Computed values

HSE06 hybrid DFT predicts that NiAl(001) film on GaAs(001) substrate, Te on the As site at the interface (impurity sheet density 1.56×10¹⁴ cm⁻²) (remark: a lone dopant may differ; an idealized interface; the same calculation in r2SCAN failed its lab check on Si and Ge) has a dopant energy on the As sublattice deep inside GaAs, relative to the primary interface site of 1.25 eV, a relative energy (substituting for As in atomic layer 3 of GaAs, vs. main interface site) of 0.40 eV and an E(As site, 1st atomic layer of GaAs) − E(main interface site) of 0.00 eV.
r2SCAN with HSE06's opening gives amorphous SiO2/largely crystalline HfO2 with a mixed oxide layer of 75% Ga and 25% Te (remark: a learned potential made the glass) a computed slab bandgap of 4.652 eV.